DFT results

Rb3AlP2 (Ibam); r²SCAN; V/N: 32.0 A^3/atom
AgCuS (Cmcm); r²SCAN; ΔEf: -0.18 eV per atom
Li2Ca2BeO4 (C2/m); r²SCAN; net spin moment: 0.00 Bohr magnetons per atom
GeO2 (R32); HSE06; computed energy gap: 5.71 eV [observed: GeO2 (rutile, P42/mnm): band gap 4.68 eV]